Simulation summary

Q: What does HSE give for a complex of Al-site Si and an Al monovacancy in wurtzite AlN (remark: v_Al can rearrange into a lower defect)?
A: The E_bind for Si(Al)[+1] + V(Al)[+1] -> (Si(Al)–V(Al))[+2] (isolated defects minus complex) is -0.43 eV, the E_bind for Si(Al)[+1] + V(Al)[0] -> (Si(Al)–V(Al))[+1] (isolated defects minus complex) is 0.35 eV, the E_bind for Si(Al)[+1] + V(Al)[-1] -> (Si(Al)–V(Al))[0] (isolated defects minus complex) is 1.04 eV, the E_bind for Si(Al)[+1] + V(Al)[-2] -> (Si(Al)–V(Al))[-1] (isolated defects minus complex) is 1.40 eV and the E_bind for Si(Al)[+1] + V(Al)[-3] -> (Si(Al)–V(Al))[-2] (isolated defects minus complex) is 1.83 eV.

Task: estimate the r²SCAN result for a complex of In-site Zr and an In monovacancy in bixbyite In2O3 (Ia-3) (remark: the host may rearrange around Zr_In–v_In(+1)).
Answer: E_bind for Zr(In)[+1] + V(In)[0] -> (Zr(In)–V(In))[+1] (isolated defects minus complex) 0.54 eV

Q: What does HSE give for a complex of a vacancy and H at an interstitial site in cubic diamond (C)?
A: The E_bind for V(C)[0] + H(i)[+1] -> (V(C)–H(i))[+1] (isolated defects minus complex) is 5.16 eV, the E_bind for V(C)[0] + H(i)[0] -> (V(C)–H(i))[0] (isolated defects minus complex) is 6.15 eV, the E_bind for V(C)[-1] + H(i)[0] -> (V(C)–H(i))[-1] (isolated defects minus complex) is 6.03 eV and the E_bind for V(C)[-1] + H(i)[-1] -> (V(C)–H(i))[-2] (isolated defects minus complex) is 5.52 eV.

Task: estimate the HSE result for a complex of a Zn-on-Ga antisite defect and a Ga monovacancy in Ga1 In1 O4 Zn1 (P2/m) (ordered alloy phase) (remark: Zn_Ga–v_Ga(-4) may not be converged; v_Ga can rearrange into a lower defect).
Answer: E_bind for E_F at the CBM (isolated defects minus complex) -1.22 eV